DFT results

At the BLYP level, a (111) slab of Ti2Rh6B [Fm-3m] (thickness t = 9.0 Å) shows a density of states within about 0.2 eV of the Fermi level of 1.004 states/eV per atom.
At the DFT-PBEsol level, a (001) slab of CaCoGa4 [Pmma] (thickness t = 13.5 Å) shows a density of states within about 0.2 eV of the Fermi level of 0.490 states/eV per atom.
According to SG4, a (10-10) slab of Ta2C [P-31m] (thickness t = 17.1 Å) has a density of states within about 0.2 eV of the Fermi level of 0.488 states/eV per atom.
At the HISS+SOC level, a (010) slab of HfZrBi [Pnma] (thickness t = 7.8 Å) shows a density of states within about 0.2 eV of the Fermi level of 0.755 states/eV per atom.